First-principles data

r²SCAN gives LaZn3Si (I4mm) a mass density of 6.44 g/cc, a decomposition energy (negative if stable) of -4 meV atom⁻¹, a cohesion energy of 3.11 eV/atom and an electronic DOS g(EF) of 0.27 per eV per atom.

r2SCAN+U predicts that Sr2YCu2NbO8 (P4/mmm) has a mass density of 5.80 g/cc and a decomposition energy (negative if stable) of 45 meV atom⁻¹.

r²SCAN gives Sr3Ge2B6O16 (P-1) a mass density of 4.10 g/cc, a decomposition energy (negative if stable) of -9 meV atom⁻¹ and a cohesion energy of 6.20 eV/atom.

r²SCAN gives Sr2Pd (Pnma) a mass density of 4.77 g/cc, a decomposition energy (negative if stable) of 51 meV atom⁻¹, a cohesion energy of 2.97 eV/atom and an electronic DOS g(EF) of 0.38 per eV per atom.

r²SCAN gives Zr3Fe2Si3 (Cmcm) a mass density of 6.09 g/cc, a decomposition energy (negative if stable) of 27 meV atom⁻¹, a cohesion energy of 5.79 eV/atom and an electronic DOS g(EF) of 0.35 per eV per atom.

r2SCAN+rVV10 predicts that monoclinic InGaO3 (C2/m) has a mass density of 6.32 g/cc, a decomposition energy (negative if stable) of 10 meV atom⁻¹ and a cohesion energy of 4.87 eV/atom.

r²SCAN gives Ba5Nb4O15 (P-3m1) a mass density of 6.24 g/cc, a decomposition energy (negative if stable) of -42 meV atom⁻¹ and a cohesion energy of 6.48 eV/atom.

r²SCAN gives 2H-SiC (P63mc) a mass density of 3.22 g/cc, a decomposition energy (negative if stable) of -295 meV atom⁻¹ and a cohesion energy of 6.44 eV/atom. Measurements on SiC (P63mc) find a density of 3.2 g/cm³ (2H wurtzite, single crystal, X-ray density, X-ray diffraction). Measurements on SiC (β (cubic), F-43m) find a cohesive energy of 6.34 eV per atom.